Simulation summary

- Sr2ZnNSb (P21/m): hybrid DFT (HSE06) calculated E_g^dir 1.520 eV
- BaSr4SnS6 (C2/m): DFT (r2SCAN) formation energy from the elements -2.09 eV/atom
- MgCdS2 (P3m1), +2% biaxial strain in the (10-10) plane, other dimensions held: DFT (r2SCAN) hole eff. mass (directional harmonic avg.) 0.595 m₀, strain energy 7.711 meV per atom, average in-plane normal stress (+ tensile, − compressive) 2.471 GPa
- SrRuN3 (Cmcm): MACE-MPA-0 (machine-learned potential) minimum optical phonon frequency ω_min at the Γ point (imaginary modes negative) 22.35 1/cm
- Ba4Hf3S10 (I4/mmm), sheared by +1.2% between the [100] and [001] axes: DFT (r2SCAN) avg. NN distance r_NN 2.676 angstrom, minimum first-shell coordination distance d_min of Ba 3.120 angstrom, longest Ba–X distance (X = first-shell neighbor) 3.574 angstrom
- FeRh2Ga3 (P4/mmm), on the lattice of FeRh2Al3: DFT (r2SCAN) single-crystal elastic constant C33 360.9 GPa, single-crystal elastic constant C44 114.0 GPa, Poisson's ratio (Voigt–Reuss–Hill average) 0.300, v_L (polycrystal) 6.034 km s⁻¹, v_t (polycrystal) 3.227 km s⁻¹, θ_D from elastic constants 461.2 K
- MnPtFeSn (F-43m), at 4 gigapascals: DFT (r2SCAN) calculated E_g 0.00 eV
- Cu2HgSiSSe3 (Cm): PET-OMat-S (machine-learned potential) bulk modulus 61 GPa